Computed values

DFT-r2SCAN run on YCoBC (P4/nmm) finished: DOS at EF = 0.52 per eV per atom
DFT-r2SCAN run on Ca8Au2N3 (C2/m) finished: DOS at EF = 0.29 per eV per atom
DFT-r2SCAN run on MgAg₂Al (P4/mmm) finished: DOS at EF = 0.21 per eV per atom
r2SCAN+rVV10 run on AgV₄Te₈ (F-43m) finished: DOS at EF = 0.24 per eV per atom
DFT-r2SCAN run on ZrAuAl (P-6m2) finished: DOS at EF = 0.49 per eV per atom
DFT-r2SCAN run on Ca₂Cu₄AlSi₃ (P-4m2) finished: DOS at EF = 0.35 per eV per atom
r2SCAN+rVV10 run on Rb₃Y₂HfS₆ (C2/m) finished: DOS at EF = 0.34 per eV per atom
DFT-r2SCAN run on ZrPd₃Zn₂ (P-3m1) finished: DOS at EF = 0.50 per eV per atom